r2SCAN gives Sc3ZrCu2 (space group P4/mmm) a Sc 3d partial density of states at the Fermi level per eV per Sc atom of 0.73, a Zr 4d partial density of states at the Fermi level per eV per Zr atom of 1.13 and a Cu 3d partial density of states at the Fermi level per eV per Cu atom of 0.085. r2SCAN with spin–orbit coupling predicts that C11H8ClN5O7 (space group No. 2) has a spin-orbit-induced spin splitting in the valence band of 0.00 meV, a spin-splitting parameter α of the valence band of 0.00 eV Å, a spin-orbit-induced spin splitting in the conduction band of 0.00 meV and a SOC-induced spin-splitting parameter α (conduction band) of 0.00 eV Å. r2SCAN gives BiAu2P2 (space group No. 63) a C_abs/V of a small sphere in water (400–700 nm) of 20 μm²/μm³ and a C_abs/V of a small sphere in water (700–1350 nm) of 6.2 μm²/μm³. r2SCAN predicts that Ca2IrSi2 (space group P4/mbm) has a reflectance at 450 nm of 39 %, a reflectance at 550 nm of 42 %, a reflectance at 633 nm of 38 % and a reflectance at 650 nm of 38 %. r2SCAN predicts that ZrSiSb (space group No. 129) has a plasma frequency ω_p of 4.36 eV, a r.m.s. Fermi speed of 6.73 ×10⁵ m/s, an electrical resistivity times electron MFP of 18.2 ×10⁻¹⁶ Ω m², a minimum plasma energy ħω_p of 2.54 eV, a ħω_p (max) of 5.03 eV and a best-axis ρλ of 13.8 ×10⁻¹⁶ Ω m². r2SCAN gives Au2PtPd3 (space group No. 123) a magnetic moment of 0.18 μB/atom. r2SCAN+rVV10 gives SmK2P2S7 (space group No. 5) a P–S nearest-neighbor distance of 2.00 Å, a Sm–S nearest-neighbor distance of 2.86 Å and a K–S nearest-neighbor distance of 3.16 Å. r2SCAN+rVV10 predicts that Ba2GeTe5 (space group No. 62) has a Ge–Te nearest-neighbor distance of 2.59 Å, a closest Te–Te contact distance of 2.81 Å and a Ba–Te nearest-neighbor distance of 3.56 Å. r2SCAN gives Pt2Ca2Ba (space group No. 139) a closest Pt–Pt contact distance of 2.67 Å, a Ca–Pt nearest-neighbor distance of 2.97 Å and a Ba–Pt nearest-neighbor distance of 3.59 Å. r2SCAN+rVV10 predicts that Bi2AuCa (space group No. 129) has an Au–Bi nearest-neighbor distance of 2.95 Å, a Ca–Au nearest-neighbor distance of 3.22 Å and a closest Bi–Bi contact distance of 3.29 Å. r2SCAN+U predicts that K2BaUF8 (space group I-4m2) has a density-of-states mass of conduction electrons of 32 m₀, an effective DOS N_c (T = 300 K) of 4.5e+21 cm^-3, an energy difference from the first conduction band to the next with the same spin of 0.00 eV, an energy offset to the CBM of the other spin channel of 1.08 eV, a m_h* (DOS) of 29 m₀ and a N_v at 300 K of 3.9e+21 cm^-3. r2SCAN+rVV10 shifted to the HSE06 gap gives Np3YNa4Se8 (space group No. 166) a refractive index at 589 nm (E ⊥ c) of 3.27 and an index of refraction for c-polarized light (589 nm) of 2.42. HSE06 gives Zr3LaF15 (space group No. 160) a calculated E_g^dir of 8.34 eV and a calculated band gap with SOC of 8.27 eV. r2SCAN gives MgCa2Sr5 (space group No. 55) a V/N of 48.3 Å^3/atom. r2SCAN gives GaRh5Hf2B2 (space group No. 127) a reflectance at 450 nm of 45 %, a reflectance at 550 nm of 49 %, a reflectance at 633 nm of 52 % and a reflectance at 650 nm of 52 %. r2SCAN shifted to the HSE06 gap gives Bi4MgO8 (space group P1) a static index of refraction (electronic only) of 2.37, a high-frequency relative permittivity of 5.62, a 589 nm refractive index of 2.70, a static electronic birefringence of 0.186, a birefringence at a wavelength of 589 nm of 0.477 and a photon energy hν at the 1 per micron onset of direct absorption of 2.16 eV. r2SCAN predicts that Rh2Ni2Zr2HfAs4 (space group No. 6) has a per-atom electron population of the occupied Rh(4d) states of 8.3, a normalized first moment of the occupied Rh 4d projected density of states about E_F of -2.76 eV, a per-atom electron population of the occupied As(4s) states of 1.5, a normalized first moment of the occupied As 4s projected density of states about E_F of -12.04 eV, a per-atom electron population of the occupied As(4p) states of 3.7 and a normalized first moment of the occupied As 4p projected density of states about E_F of -4.24 eV. r2SCAN gives Sn3AgSr2 (space group No. 25) an electric field gradient (EFG) V_zz at silver nuclei of 11.4 ×10²¹ V/m² and an Ag quadrupolar asymmetry parameter η_Q of 0.51. r2SCAN gives LaMg2MnH8 (space group P-3m1) a Mn–H nearest-neighbor distance of 1.62 Å, a Mg–H nearest-neighbor distance of 2.01 Å and a La–H nearest-neighbor distance of 2.48 Å. r2SCAN gives Gd2CF2 (space group No. 164) a per-atom electron population of the occupied Gd(5d) states of 1.5, a normalized first moment of the occupied Gd 5d projected density of states about the VBM of -2.83 eV, a per-atom electron population of the occupied Gd(4f) states of 7.1, a normalized first moment of the occupied Gd 4f projected density of states about the VBM of -3.98 eV, a per-atom electron population of the occupied C(2p) states of 3.4 and a normalized first moment of the occupied C 2p projected density of states about the VBM of -0.55 eV. r2SCAN+rVV10 gives CdS2O6F2 (space group No. 147) a per-atom electron population of the occupied Cd(4d) states of 10, a normalized first moment of the occupied Cd 4d projected density of states about the VBM of -5.61 eV, a per-atom electron population of the occupied S(3p) states of 1.3, a normalized first moment of the occupied S 3p projected density of states about the VBM of -6.16 eV, a per-atom electron population of the occupied O(2p) states of 4.9 and a normalized first moment of the occupied O 2p projected density of states about the VBM of -2.83 eV. r2SCAN+rVV10 gives InAgSiSe4 (space group No. 82) a ΔE_f of -0.52 eV atom⁻¹. r2SCAN shifted to the HSE06 gap predicts that GaNa2BSe4 (space group No. 82) has a refractive index at 589 nm (E ⊥ c) of 2.49 and an index of refraction for c-polarized light (589 nm) of 2.43. r2SCAN gives CoMnW (space group No. 74) a ΔE_f of 0.06 eV atom⁻¹. r2SCAN shifted to the HSE06 gap gives PtCdSr3O6 (space group No. 167) a refractive index at 589 nm (E ⊥ c) of 2.10 and an index of refraction for c-polarized light (589 nm) of 2.21. r2SCAN shifted to the HSE06 gap gives Na8Ti5O14 (space group P-1) a static index of refraction (electronic only) of 1.91, a high-frequency relative permittivity of 3.64, a 589 nm refractive index of 1.95, a static electronic birefringence of 0.014, a birefringence at a wavelength of 589 nm of 0.015 and an Abbe number of 29. r2SCAN gives ZnMg4Y (space group No. 51) a resistivity–mean free path product along the worst axis of 27.0 ×10⁻¹⁶ Ω m². r2SCAN gives SnBeAsP (space group No. 24) a K/G of 1.45, a longitudinal sound velocity v_L of 5.52 km/s, a speed of sound (transverse waves) of 3.31 km/s, an average sound velocity of 3.66 km/s, a characteristic Debye temperature Θ of 395 K and a minimum lattice contribution to the thermal conductivity of 0.89 W m⁻¹ K⁻¹. r2SCAN+rVV10 gives AuRhBa2N (space group No. 123) a CIELAB lightness of 72, a CIELAB red-green coordinate a* of -1, a b* value of 7 and a chroma in the CIE L*a*b* colour space of 7. r2SCAN gives ZrInCuTe2S (space group No. 63) a per-atom electron population of the occupied Cu(3d) states of 9.7, a normalized first moment of the occupied Cu 3d projected density of states about the VBM of -2.84 eV, a per-atom electron population of the occupied In(5s) states of 1.8, a normalized first moment of the occupied In 5s projected density of states about the VBM of -3.77 eV, a per-atom electron population of the occupied In(5p) states of 1.1 and a per-atom electron population of the occupied Zr(4d) states of 2.9. r2SCAN+rVV10 gives Ba3P2S8 (space group No. 164) a formation energy relative to the convex hull of 0.0 meV/atom, a cohesive energy of 4.46 eV atom⁻¹ and a density of 3.68 g/cc. r2SCAN+rVV10 gives C16H12K2O6 (space group No. 14) a per-atom electron population of the occupied O(2p) states of 4.7 and a normalized first moment of the occupied O 2p projected density of states about the VBM of -3.07 eV.